DFT results

r2SCAN+D3(BJ) gives ordered CaGa₁.₅Al₀.₅ [Cm, No. 8] an E_f of -0.54 eV per atom.
PET-OMat-S (machine-learned potential) gives intermetallic Nb₆Mo₄CoRu [I4/mmm, No. 139] a speed of sound (shear waves, polycrystal) of 2.699 km s⁻¹ and a Debye temperature (elastic) of 355.2 K.
PBEsol+SOC predicts that Ba₃CoO₆ (barium cobalt oxide) [C2/m, No. 12] has a net magnetization of 0.30 Bohr magnetons per atom.
PET-OMat-S (machine-learned potential) gives Sc2InYN4 [Cmmm] a polycrystalline shear modulus in the Voigt-Reuss-Hill approximation of 107.9 GPa, a VRH-averaged elastic modulus E of 266.4 GPa, a Poisson's ratio from the Hill-averaged bulk and shear moduli of 0.235, a longitudinal sound velocity vl (polycrystalline) of 7.393 km s⁻¹, a speed of sound (shear waves, polycrystal) of 4.351 km s⁻¹ and a Debye temperature (elastic) of 614.7 K.
PBEsol gives YInSe2 [R3m] an E_f of -1.27 eV per atom.
PBEsol predicts that ScInPbI₆ (scandium indium lead iodide) [P312, No. 149] has an average high-frequency dielectric constant of 6.210 and a mean long-wavelength refractive index of 2.492.
MACE-MPA-0 (machine-learned potential) predicts that Cd3ZnTe3S [Pmm2] has a V/N of 32.0 Å³ per atom.
r2SCAN gives MoAl4 [R-3m] a V/N of 15.8 Å³ per atom.
rSCAN gives RbCdP (rubidium cadmium phosphide) [P6̄m2, No. 187] an E_f of -0.43 eV per atom.
rVV10 gives Hf3Pt2SSe9 [P3m1] (+0.5% uniaxial strain along [1-100]) a V/N of 24.3 Å³ per atom.
r2SCAN+D3(BJ) gives Sn₄HfS₆Se₄ [P3m1, No. 156] (under biaxial strain of -1.5% in the (0001) plane) an a-axis length of 3.656 Å, a length of lattice vector c of 30.56 Å, a ρ_calc of 5.451 g/cm³, a mean nearest-neighbour distance of 2.598 Å, a minimum distance from Se to its nearest neighbors of 2.646 Å and a longest Se bond length in the first coordination shell of 2.662 Å.
PBEsol predicts that MgCd3S4 [P-43m] has a V/N of 24.2 Å³ per atom.